Formula  Case  Theory  Remark  O 1s binding energy relative to the average for oxygen in the defect-free film [eV]
a-InGaZnO₄ cooled at a rate of 270 × 10¹² K/s  O atom (of a hydroxyl; neighbours Ga at 1.85 Å (which has 4 O), In at 2.21 Å (5 O); H at 0.967 Å; 0.97 Å from the defect) at interstitial H (charge +1; as a hydroxyl; nearest metals Ga at 2.5 Å, In at 2.7 Å, Zn at 3.0 Å, In at 3.2 Å and Ga at 3.6 Å)  HSE06 ΔSCF on r²SCAN geometries  a learned potential made the glass; without the cell's charged background, about 0.2 eV higher per unit of positive charge  2.16